DFT results

Compound; System; Theory; Remark; Intensity-weighted average harmonic wavenumber [1/cm]; Anharmonic frequency (Morse estimate) [1/cm]; Harmonic frequency with H replaced by D [1/cm]
amorphous SiO2 surface with 4.1 OH groups per nm²; band of the symmetric C-H stretch of CH2 bonded to C and N (2 modes per cell) at the reacting site after the step O-H* + SiMe3(NEt2) → O-SiMe2(NEt2)* + CH4, cell covering 1.5 square nanometres; r2SCAN+rVV10; "such values missed their lab check in r2SCAN+rVV10; one small patch, and a learned potential made the glass; the product may have lower forms"; 3000; 2870; 2184